Simulation summary

formula, system, theory, remark, result
low-density amorphous InGaZnO4 (4.75 g/cm³), "O atom (of a hydroxyl; neighbours In at 2.18 Å (which has 5 O), In at 2.20 Å (6 O); H at 0.970 Å; 0.97 Å from the defect) at interstitial H (charge +1; as a hydroxyl; nearest metals In at 2.6 Å, In at 2.6 Å, Ga at 2.8 Å, Zn at 3.4 Å and In at 3.5 Å), 1 eV broadening, energy scale calibrated to ZnO's measured peak", r2SCAN with a full core hole, such values missed their lab check; a learned potential made the glass, onset energy of the oxygen K-edge NEXAFS spectrum at the 0.25 Mb level 533.12 eV; centroid energy of the O K-edge absorption spectrum between 528 and 548 eV 538.97 eV; O K-edge XANES peak energy (peak 1 of 3) 535.2 eV; absorption peak position E_peak at the O K edge (peak 2 of 3) 539.8 eV; energy of the 3rd of 3 absorption maxima at the oxygen K edge 545.7 eV
Ag-decorated Σ9 (114)[1-10] symmetric tilt grain boundary in bcc Mo, "substituting for Mo, 2.37 solute atoms per nm²", PBEsol + Landauer transport, the same calculation in r2SCAN missed its lab check on pure metals' clean boundaries; may not be converged, RA_doped − RA_clean 0.046 fΩ m²; specific resistance (resistance × area) 0.885 fΩ m²; mean electron reflection probability 52.9 %; area-normalized Landauer conductance 0.5971 ×10¹⁵ S/m²